{"compound": "Al₉Ir₃Ca₂", "space_group": "C2/c, no. 15", "system": "iridium-193 Mössbauer spectra", "method": "r2SCAN", "average isomer shift relative to Ir metal [mm/s]": 0.57}